DFT results

DFT (PBEsol) gives Zr4PtAg in #123 a single-crystal elastic constant C33 of 151.3 GPa, a single-crystal elastic constant C44 of 74.73 GPa, a ħω_p (directional average) of 3.911 eV, a bare in-plane plasma frequency ωp,ab of 4.203 eV, a c-axis Drude plasma frequency of 3.250 eV and a ρ × λ (directional average) of 16.69 10⁻¹⁶ Ω m². B3LYP predicts that PbB2GeO6 in R-3 has a single-crystal elastic constant C33 of 136.1 GPa, a single-crystal elastic constant C44 of 39.85 GPa, a polycrystalline Poisson's ratio ν (Hill average) of 0.297, a longitudinal sound velocity vl (polycrystalline) of 5.939 km/s, a shear sound speed (polycrystalline) of 3.188 km/s and a Debye characteristic temperature from elastic data of 471.6 K. DFT (PBEsol) gives SrLaZn2Ga2 in #164 a single-crystal elastic constant C33 of 58.94 GPa, a single-crystal elastic constant C44 of 27.81 GPa, a ħω_p (directional average) of 3.437 eV, a bare in-plane plasma frequency ωp,ab of 3.563 eV, a c-axis Drude plasma frequency of 3.169 eV and a ρ × λ (directional average) of 21.00 10⁻¹⁶ Ω m². HSE12 predicts that In2BC2 in #139 has a single-crystal elastic constant C33 of 406.6 GPa, a single-crystal elastic constant C44 of 52.33 GPa, a polycrystalline Poisson's ratio ν (Hill average) of 0.273, a longitudinal sound velocity vl (polycrystalline) of 5.659 km/s, a shear sound speed (polycrystalline) of 3.164 km/s and a Debye characteristic temperature from elastic data of 442.8 K. DFT (PBEsol) predicts that TaNiCo in #194 has a single-crystal elastic constant C33 of 444.0 GPa, a single-crystal elastic constant C44 of 33.87 GPa, a polycrystalline Poisson's ratio ν (Hill average) of 0.403, a longitudinal sound velocity vl (polycrystalline) of 4.885 km/s, a shear sound speed (polycrystalline) of 1.969 km/s and a Debye characteristic temperature from elastic data of 285.5 K. DFT (PBEsol) predicts that LuNiZn4 in P-6m2 has a single-crystal elastic constant C33 of 217.8 GPa, a single-crystal elastic constant C44 of 60.25 GPa, a ħω_p (directional average) of 4.820 eV, a bare in-plane plasma frequency ωp,ab of 4.483 eV, a c-axis Drude plasma frequency of 5.431 eV and a ρ × λ (directional average) of 11.95 10⁻¹⁶ Ω m². DFT (PBEsol) gives Ru5Pt in #187 a single-crystal elastic constant C33 of 606.0 GPa, a single-crystal elastic constant C44 of 139.5 GPa, a ħω_p (directional average) of 7.232 eV, a bare in-plane plasma frequency ωp,ab of 7.806 eV, a c-axis Drude plasma frequency of 5.920 eV and a ρ × λ (directional average) of 5.540 10⁻¹⁶ Ω m². DFT (PBEsol) predicts that ordered Ba0.5Sr0.5Al2O4 in #162 has a single-crystal elastic constant C33 of 151.2 GPa, a single-crystal elastic constant C44 of 46.97 GPa, a polycrystalline Poisson's ratio ν (Hill average) of 0.290, a longitudinal sound velocity vl (polycrystalline) of 6.463 km/s, a shear sound speed (polycrystalline) of 3.513 km/s and a Debye characteristic temperature from elastic data of 490.1 K. DFT (PBEsol) gives TaTi3CN3 in #99 a single-crystal elastic constant C33 of 697.8 GPa, a single-crystal elastic constant C44 of 165.6 GPa, a polycrystalline Poisson's ratio ν (Hill average) of 0.230, a longitudinal sound velocity vl (polycrystalline) of 8.449 km/s, a shear sound speed (polycrystalline) of 5.006 km/s and a Debye characteristic temperature from elastic data of 772.1 K. DFT (PBEsol) gives Pt2Zn4AlSi in P-6m2 a single-crystal elastic constant C33 of 264.9 GPa, a single-crystal elastic constant C44 of 34.05 GPa, a polycrystalline Poisson's ratio ν (Hill average) of 0.334, a longitudinal sound velocity vl (polycrystalline) of 4.703 km/s, a shear sound speed (polycrystalline) of 2.348 km/s and a Debye characteristic temperature from elastic data of 317.6 K. DFT (PBEsol) gives SrSnSe2 in #166 a single-crystal elastic constant C33 of 77.11 GPa, a single-crystal elastic constant C44 of 42.07 GPa, a polycrystalline Poisson's ratio ν (Hill average) of 0.268, a longitudinal sound velocity vl (polycrystalline) of 4.037 km/s, a shear sound speed (polycrystalline) of 2.275 km/s and a Debye characteristic temperature from elastic data of 246.8 K. DFT (PBEsol) predicts that Hf4ZnO2S in #187 has a single-crystal elastic constant C33 of 210.0 GPa, a single-crystal elastic constant C44 of 58.40 GPa, a polycrystalline Poisson's ratio ν (Hill average) of 0.345, a longitudinal sound velocity vl (polycrystalline) of 4.486 km/s, a shear sound speed (polycrystalline) of 2.182 km/s and a Debye characteristic temperature from elastic data of 299.2 K.